transition-state theory on HSE06-D3(BJ)//r2SCAN+rVV10 gives the reaction OH* + BuPO3H2 → O2P(OH)Bu* + H2O (BuPO3H2 = butylphosphonic acid) on OH-terminated amorphous Al2O3 (7.2 OH nm⁻²) (1.11 nm² supercell, gas pressure 10 Pa) (remark: r2SCAN+rVV10 missed its lab check on sticking probabilities; no saddle was found; one patch of a glass that a learned potential made; other bonds change too; the path is probably at a poor site; the slab has a lower form; with estimated vibrations) a log10(net TOF / s⁻¹) at 150 °C, without competing reactions of -5.7, a log10(net TOF / s⁻¹) at 250 °C, without competing reactions of -1.3, a log10(net TOF / s⁻¹) at 350 °C, without competing reactions of 1.6 and a log10(net TOF / s⁻¹) at 450 °C, without competing reactions of 3.4.
HSE06 on r2SCAN geometries predicts that an O atom (bonded to 2 In, 1 Ga and 1 Zn at 1.85 to 2.38 Å) in amorphous In-Ga-Zn-O (In:Ga:Zn = 2:1:1) (melt-quench model no. 1, without defects) (remark: such values missed their lab check; a learned potential made the glass) has a ¹⁷O C_Q of 3.31 MHz.
PBE0-D3(BJ) predicts that the gas-phase reaction GeCl3(NiPr2) → GeCl3(NHiPr) + propene has a transition-state imaginary wavenumber (magnitude) of 1651 cm⁻¹, an interatomic distance between carbon and hydrogen in the transition state, for the bond that breaks of 1.285 Å, an interatomic distance between nitrogen and carbon in the transition state, for the bond that breaks of 2.244 Å and a R_TS(N-H) for bond formation of 1.476 Å.
transition-state theory on optB88-vdW//r2SCAN+rVV10 predicts that tricarbonyl(trimethylenemethane)ruthenium adsorbed on a full inhibitor layer of butylphosphonic acid (bound by BuPO3H2 + OH* → PC4H10O3* + H2O; 3.3 per nm²), less one molecule per cell, on OH-terminated amorphous HfO2 (6.7 OH nm⁻²) (1.19 nm² supercell, gas pressure 10 Pa) (remark: not checked against measurements; one patch of a glass that a learned potential made; with estimated vibrations) has a log10 θ_eq of the intact molecule at 250 °C, neglecting reactions of -3.8.
r2SCAN+rVV10//rev-vdW-DF2 gives Co(CH2CHCH2) adsorbed on Co/Si-terminated CoSi(100) (remark: the same calculation in rev-vdW-DF2 missed its lab check; the slab's lower magnetic state isn't used) a ΔE_f (vs. Co(s), CH4(g), H2(g)) of 2.79 eV.
HSE06 predicts that oxygen vacancy in amorphous In–Zn–O (In:Zn = 1:1) (realization no. 4 of the 162-atom cell, electron chemical potential at the CBM, atomic reference ½O2) (remark: a learned potential made the glass; not checked against measurements) has a site-minimum formation energy, charge +2 of 1.34 eV and a site-minimum formation energy, charge 0 of 1.96 eV.
r2SCAN-D4//ωB97X-D3(BJ) predicts that gaseous TaBr2⁺ (triplet, cation of: tantalum dibromide) (remark: the singlet is spin-contaminated, so the true gap is probably about twice this) has a ΔE_elec(singlet − triplet) of 0.19 eV.
rev-vdW-DF2//r2SCAN+rVV10 predicts that the reaction O-H* + Ru(EtCp)(NC4H4) → O-Ru(NC4H4)* + EtCpH (Ru(EtCp)(NC4H4) = (ethylcyclopentadienyl)(pyrrolyl)ruthenium) on hydroxylated monoclinic ZrO2(-111), with 4.5 bridging OH per nm² (1.33 nm² cell) (remark: r2SCAN+rVV10 missed its lab check on barriers; a higher saddle may lie on the way) has a barrier height measured from the adsorbed state of 1.93 eV and a TS energy relative to separated reactants of 0.50 eV.
rev-vdW-DF2 gives Rh(111) with adsorbed CH3N(C)CH3 a shortest C-Rh distance (adsorbate C, surface Rh) of 1.99 Å and a length of the longest C-N bond within the adsorbed species of 1.46 Å.
harmonic transition-state theory on optB88-vdW//rev-vdW-DF2 predicts that the dissociation of adsorbed HCOOH into adsorbed HCOO and H on CH2CHCH2-precovered Mo(110) (2.7 CH2CHCH2 per nm²) (1.12 nm² surface supercell) (remark: the same calculation in rev-vdW-DF2 missed its lab check on clean surfaces' barriers; the barrier may be too high, as the path starts above the reactants' lowest state) has a log10 of the forward rate constant in s⁻¹ at 200 °C of 9.1, a log10 of the forward rate constant in s⁻¹ at 300 °C of 10.0, a log10 of the forward rate constant in s⁻¹ at 400 °C of 10.6 and a log10 k_b (s⁻¹ per site, unit coverages) at 300 °C of -3.2.
DD-RSH-CAM predicts that interstitial Ta in Si2ON2 (Cmc21) (remark: a lower state may be missing; this method missed its lab check on levels) has a 300 K emission peak width (FWHM) for capture of a VBM hole by the +1 charge state of 0.68 eV.
r2SCAN+rVV10 gives a single Ti adatom on suspended graphene with a six-atom vacancy formed by removing one hexagonal ring (remark: not checked against measurements; the atom falls into the opening, which then holds it; leaving the opening costs more) a penetration barrier through the sheet from the landing site of 0.00 eV.
HSE06 on r2SCAN+rVV10 geometries predicts that zinc blende Al0.75Sc0.25N with Ca on 2.08% of the cation sites and Hf on 2.08% of the cation sites (stress-free, one quasi-random Al34Sc12HfCaN48 cell) (remark: this method missed its lab check) has a calculated E_g (counting any defect levels) of 3.47 eV.
r2SCAN predicts that an O atom (bonded to 1 In and 2 Ga; 2.45 Å from the defect) at interstitial H (charge -1; as a hydroxyl; nearest metals In at 2.6 Å, Zn at 2.6 Å, Ga at 2.7 Å, Ga at 2.8 Å and In at 3.0 Å) in InGaZnO4 with an amorphous structure (remark: such values missed their lab check; a learned potential made the glass; metals trap two of the electrons, and in HSE06 such forms are almost never as stable as charge +1; includes a lasting rearrangement of the glass) has a ¹⁷O C_Q of 5.95 MHz and an asymmetry parameter η of the electric field gradient tensor of 0.66.
ωB97M-V without VV10//ωB97X-D3(BJ) gives gaseous ZnI (name: zinc monoiodide) a net dipole moment of 2.27 D.
r2SCAN-D4//ωB97X-D3(BJ) predicts that gaseous Zn(tBu)2 (name: bis(tert-butyl)zinc) (remark: not checked against measurements) has an IP_ad of 6.93 eV.
binary-encounter-Bethe (BEB) theory on Hartree-Fock orbitals with an ωB97M-V threshold gives gaseous SiF4(NMe3) (name: tetrafluoro(trimethylamine)silicon) (remark: not checked against measurements) a total electron impact ionisation cross-section at 12 eV of 0.0650 Å², a total electron impact ionisation cross-section at 15 eV of 0.336 Å², a total electron impact ionisation cross-section at 20 eV of 2.31 Å², a total electron impact ionisation cross-section at 30 eV of 7.25 Å², a total electron impact ionisation cross-section at 50 eV of 12.5 Å² and a total electron impact ionisation cross-section at 70 eV of 14.4 Å².
rev-vdW-DF2 predicts that the fragmentation of surface-bound Sc(cyclo[CCHCHCHCH]) into Sc and cyclo[CCHCHCHCH] adsorbates on the (111) face of Al3Sc (Al/Sc-terminated) (remark: this method missed its lab check; the saddle has no imaginary mode on a rigid slab; the program warned about an electronic state; a much lower path may exist; DFT didn't follow the whole path) has an E_TS − E_IS, with the adsorbed reactant as initial state of 1.77 eV.
r2SCAN+rVV10 gives a single S atom on freestanding pristine hexagonal 2L-SiO2 (remark: barely checked against measurements) a binding energy at the most stable site (relative to the free atom, positive if bound) of 0.32 eV.
r2SCAN+rVV10 predicts that the reaction Ru(chd)(CO)3 → Ru(chd)(CO)2* + CO* (Ru(chd)(CO)3 = tricarbonyl(1,3-cyclohexadiene)ruthenium) at a full inhibitor layer of bis(dimethylamino)dimethylsilane (bound by SiMe2(NMe2)2 → SiC6H17N2* + ½ H2; 1.9 per nm²), less one molecule per cell, on clean Ru(0001) (1.57 nm² surface unit cell) (remark: not checked against measurements) has an adsorbed-product state energy with respect to the isolated reactants of -4.01 eV.
RPBE//rev-vdW-DF2 gives NbBr adsorbed on Si-terminated NbSi2(10-12) (remark: the same calculation in rev-vdW-DF2 missed its lab check) a ΔE_f (vs. Nb(s), HBr(g), H2(g)) of -1.96 eV.
r2SCAN-D4//ωB97X-D3(BJ) gives the gas-phase DEA reaction TiClBr2 + e⁻ → TiBr2 + Cl⁻ (remark: not checked against measurements) a 0 K thermochemical limit for the reaction of 1.08 eV.
r2SCAN ΔSCF on r2SCAN+rVV10 geometries predicts that an N atom (in C7H15N2, which has no bond to the surface; bonded to H and 2 C; donating an H bond to O; one of 2 alike) of reacted N,N'-dimethyl-2,4-pentanediimine (enamine) (turned into C7H15N2 (with H from the slab, with no bond to the surface)) on (101) surface of α-cristobalite SiO2 with a single-silanol density of 4.9 nm⁻² (adsorbed at a surface density of 0.61 × 10¹⁴ per cm²) (remark: not checked against measurements; other products may be lower) has a core-level N 1s binding-energy shift (relative to N bonded to H and 2 C in gaseous Hnacnac) of 0.78 eV, an initial-state part of the N 1s shift (relative to N bonded to H and 2 C in gaseous Hnacnac) of 1.64 eV and a final-state (screening) part of the N 1s shift (relative to N bonded to H and 2 C in gaseous Hnacnac) of -0.86 eV.
rev-vdW-DF2 gives the reaction SiH2Br* → SiH2* + Br* on Si-terminated C49-TiSi2(021) (axes a < c < b) (remark: this method missed its lab check) an E_TS − E_IS, with the adsorbed reactant as initial state of 0.60 eV.
r2SCAN with HSE06 band edges gives the point defect Pd_i in cubic yttrium sesquioxide (#206) (dopant-favourable growth limit, μ_Pd − μ_Pd(elemental) = 0 eV) (remark: a lower state may be missing; not checked against measurements) an energy of formation for net charge +2 with the electron chemical potential at the VBM of -1.31 eV, an energy of formation for net charge +1 with the electron chemical potential at the VBM of 0.83 eV, an energy of formation for net charge 0 with the electron chemical potential at the VBM of 3.71 eV, an energy of formation for net charge -1 with the electron chemical potential at the VBM of 8.86 eV, an energy of formation for net charge -2 with the electron chemical potential at the VBM of 13.25 eV and an energy of formation for net charge -3 with the electron chemical potential at the VBM of 18.82 eV.
r2SCAN+rVV10 gives Zn/Ta co-substituted wurtzite GaN with cation-site fractions of 16.7% Zn and 8.33% Ta (relaxed lattice parameters and positions (zero stress), one Ga36Zn8Ta4N48 SQS, no configurational averaging) a V per cation of 23.28 Å³, a lattice parameter ratio c/a of 1.619 and an internal parameter u averaged over the cell of 0.3772.
rev-vdW-DF2//r2SCAN+rVV10 gives the reaction Zr(CH3)* + 3 F* → Zr vacancy + ZrF3(CH3)(g) at a top Zr atom (originally bonded to 6 F) on (100) crystal plane of beta-phase ZrF4, as a surface (surface unit cell of 1.54 nm²) (remark: not checked against measurements) an E_des of the etch product of 2.50 eV.
PBEsol on rescaled r2SCAN geometries predicts that an unsupported (100) film with a thickness of 5.01 nm, made of copper (#225) (28-layer slab) (remark: this method missed its lab check on elements' work functions) has a work function of 4.64 eV.
RPBE ΔSCF on r2SCAN+rVV10 geometries gives a Mg atom (bonded to 4 C, and to 2 Ru of the surface) of intact adsorbed MgCp2 on clean RuAl(110) (adsorbed at a surface density of 1.00 × 10¹⁴ per cm²) (remark: not checked against measurements; partly dissociated, with a bond stretched by over 18%; at best metastable, as a reacted form is lower) a core-level Mg 2p3/2 binding-energy shift (relative to Mg bonded to 10 C in gaseous MgCp2, after adding the adsorbate-free surface's work function) of -1.75 eV.
ωB97M-V/SMD//B3LYP-D4 predicts that the first intermediate (IM1) of the aqueous Si(OSiH3)(OH)2-OSiH3 + HF reaction (Si–O cleavage, SiO2 cluster model) (3 further explicit waters, etchant at 1 mol/L, associative path; at this point: adduct) has a Wiberg index of the scissile Si–O bond to the leaving group of 0.66, a central Si atomic charge (IAO) of 1.91 e, an IAO partial charge of the leaving oxygen atom of -1.01 e and a Si–F Wiberg index for the newly created bond of 0.48.
PBEsol ΔSCF on r2SCAN+rVV10 geometries gives an O atom (bonded to C, and to Mg of the surface; accepting an H bond from O) of intact adsorbed acetylacetone (enol) on bare MgO(100) (coverage 0.71 per nm²) (remark: at best metastable, as a reacted form is lower; less sure, as electrons probably drifted into a level that the hole pulls down) an E_B(O 1s) (adsorbate-free surface E_vac = 0, calibrated to one experimental line) of 537.12 eV and an O 1s chemical shift referenced to the substrate's own O 1s line of 3.08 eV.
PBEsol (partly with r2SCAN force constants) + T-matrix and Boltzmann transport predicts that interstitial Na in zinc-blende GaAs (F-43m) (charge +1, no free-carrier scattering, 1e20 defects/cm³) (remark: the same calculation in r2SCAN missed its lab check on dopants that give free carriers; the defect's scattering is probably a little low) has a phonon heat conductivity at a temperature of 200 K of 41.5 W/(m·K), a phonon heat conductivity at a temperature of 400 K of 20.9 W/(m·K) and a phonon heat conductivity at a temperature of 600 K of 13.7 W/(m·K).